Computed values

Within HSE06 hybrid DFT, C interstitial near the interface of SiO2 on the (0001) and (000-1) faces of 4H-SiC, model 3 (1.5 Å into the 4H-SiC from interface 1, the Si face, (0001), of 4H-SiC against SiO2, bonded to 2 C + 1 Si at charge +2, bonded to 1 C + 3 Si at charge -2) (remark: one site in one model; the defect moves or rebonds away from this site; its depth differs with its charge; this method missed its lab check) is found to have a U_eff = E(q+1) + E(q−1) − 2E(q) at q = +1 of 1.00 eV and a U_eff = E(q+1) + E(q−1) − 2E(q) at q = 0 of 1.15 eV.